Computed values

According to r2SCAN, La5Mg4Zn4 [I4/m] has a DOS(E_F) of 0.78 per eV per atom.
At the r2SCAN level, Sc6Rh5Au [Cmmm] shows a DOS(E_F) of 0.51 per eV per atom.
At the r2SCAN level, Pt4GaSn [P4/mmm] shows a DOS(E_F) of 0.32 per eV per atom.
According to r2SCAN+rVV10, BaCuSb [P-6m2] has a DOS(E_F) of 0.072 per eV per atom.
According to r2SCAN, Sc2NH2 [P-3m1] has a DOS(E_F) of 0.30 per eV per atom.
According to r2SCAN, Mg3In3Sn2 [Pmmm] has a DOS(E_F) of 0.38 per eV per atom.
According to r2SCAN, Ba6MgIn3 [P21/m] has a DOS(E_F) of 0.75 per eV per atom.
According to r2SCAN+rVV10, Sc3CF3 [R-3] has a DOS(E_F) of 0.48 per eV per atom.
According to r2SCAN, Sr2Rh4BiSb3 [P-4m2] has a DOS(E_F) of 0.58 per eV per atom.
At the r2SCAN level, HfNi9Al2 [P4/mmm] shows a DOS(E_F) of 0.59 per eV per atom.
At the r2SCAN level, YNb6Sn6 [P6/mmm] shows a DOS(E_F) of 0.17 per eV per atom.
At the r2SCAN+rVV10 level, Sc5SnTe5 [C2/m] shows a DOS(E_F) of 0.26 per eV per atom.
According to r2SCAN, La4GaCBi [Cmcm] has a DOS(E_F) of 0.27 per eV per atom.
At the r2SCAN level, InSn2S3 [Immm] shows a DOS(E_F) of 0.22 per eV per atom.
According to r2SCAN, Ag4InGa [C2/m] has a DOS(E_F) of 0.29 per eV per atom.
At the r2SCAN level, BaMg10Al2 [Fmmm] shows a DOS(E_F) of 0.40 per eV per atom.
At the r2SCAN+rVV10 level, Y5Sb4Se [Immm] shows a DOS(E_F) of 0.22 per eV per atom.
According to r2SCAN, LaPtGa2Ge [I4mm] has a DOS(E_F) of 0.27 per eV per atom.
At the r2SCAN level, HfZrAg6 [Pmm2] shows a DOS(E_F) of 0.59 per eV per atom.
At the r2SCAN level, ZrCoCuSi2 [I-4m2] shows a DOS(E_F) of 0.29 per eV per atom.
At the r2SCAN level, BaAg2AlS4 [I222] shows a DOS(E_F) of 0.42 per eV per atom.
According to r2SCAN, Sr2MgAu3Al4 [P-4m2] has a DOS(E_F) of 0.45 per eV per atom.
At the r2SCAN level, Mg8PtIn2 [Immm] shows a DOS(E_F) of 0.33 per eV per atom.
According to r2SCAN, Al5Ge [Cmmm] has a DOS(E_F) of 0.37 per eV per atom.